Calculated properties

formula, method, remark, reciprocal of the frozen-ion interface capacitance per unit area [m²/F], ΔEOT (frozen ions) [Å]
zircon-type HfSiO₄(110)/rutile RuO₂(100) interface, r2SCAN+rVV10, an idealized interface; this method failed its lab check, -0.2, -0.1
cubic HfO₂(111)/1L-MoTe₂ interface, r2SCAN+rVV10, an idealized interface; this method failed its lab check, 5.9, 2.0